Simulation summary

InCdAg$_{2}$ [Pmm2] by SevenNet-l3i5 (machine-learned potential) (remark: without LO-TO splitting) => highest optical phonon frequency at Γ 130 cm⁻¹
lonsdaleite (C) by rSCAN (remark: without LO-TO splitting) => highest optical phonon frequency at Γ 1335 cm⁻¹ [experimental value: C (diamond, Fd-3m): highest zone-centre phonon = 1332 cm⁻¹ (single crystal, T2g, Raman)]